DFT results

With r2SCAN+U, we obtain for MnInF3 (space group Pm-3m) a magnetic moment of 0.0 μB/atom.

With r2SCAN+rVV10, we obtain for MgS6Sc2Ta (space group C2/m) a magnetic moment of 0.0 μB/atom.

Calculations on Ti2Si5 (space group Pmma) with DFT-r2SCAN yield a magnetic moment of 0.0 μB/atom.

With DFT-r2SCAN, we obtain for Co2Si3 (space group P-3m1) a magnetic moment of 0.0 μB/atom.

With DFT-r2SCAN, we obtain for BaLa3O3 (space group R3m) a magnetic moment of 0.2 μB/atom.

With r2SCAN+rVV10, we obtain for O7OsSb2 (space group Pnna) a magnetic moment of 0.0 μB/atom.

Calculations on Pd3S8 (space group R-3) with DFT-r2SCAN yield a magnetic moment of 0.0 μB/atom.

Calculations on Li4N17Ti8V4Zn (space group I4/m) with DFT-PBEsol yield a magnetic moment of 0.0 μB/atom.

Calculations on CoPd2In3 (space group P-3m1) with DFT-PBEsol (remark: the magnetic order is undecided) yield a magnetic moment of 0.0 μB/atom.

With r2SCAN+rVV10, we obtain for CrNbRuSe6 (space group R3m) (remark: the magnetic order is undecided) a magnetic moment of 0.0 μB/atom.

Calculations on InNTa (space group Pmc2_1) with DFT-r2SCAN yield a magnetic moment of 0.0 μB/atom.

With DFT-r2SCAN, we obtain for TaCuSi (space group Pnma) a magnetic moment of 0.0 μB/atom.

With DFT-r2SCAN, we obtain for HfMoSb (space group I4/mmm) a magnetic moment of 0.0 μB/atom.

With r2SCAN+rVV10, we obtain for Sc2Se3 (space group P-31m) a magnetic moment of 0.0 μB/atom.

With r2SCAN+rVV10, we obtain for CdMoTe2 (space group C2/m) a magnetic moment of 0.0 μB/atom.

With DFT-r2SCAN, we obtain for CCo3Ni3 (space group P-3m1) (remark: the magnetic order is undecided) a magnetic moment of 1.1 μB/atom.

With DFT-r2SCAN, we obtain for CaHf2O6Sr (space group Pmc2_1) a magnetic moment of 0.0 μB/atom.

Calculations on YBiIrO5 (space group C2/m) with r2SCAN+rVV10 yield a magnetic moment of 0.0 μB/atom.

With r2SCAN+U, we obtain for CuMn2O4 (space group P-1) a magnetic moment of 0.0 μB/atom.

Calculations on Sc2V3Sb4 (space group P21/m) with r2SCAN+rVV10 (remark: the magnetic order is undecided) yield a magnetic moment of 0.2 μB/atom.

With DFT-r2SCAN, we obtain for Y2MnNi2Ge5 (space group Ibam) a magnetic moment of 0.0 μB/atom.

Calculations on Al2HgO4 (space group P2_1/c) with r2SCAN+rVV10 yield a magnetic moment of 0.0 μB/atom.

Calculations on AgCuO4RhTi (space group P2/m) with r2SCAN+U yield a magnetic moment of 0.0 μB/atom.

Calculations on N2PtS2Sr3 (space group P-4m2) with DFT-r2SCAN yield a magnetic moment of 0.0 μB/atom.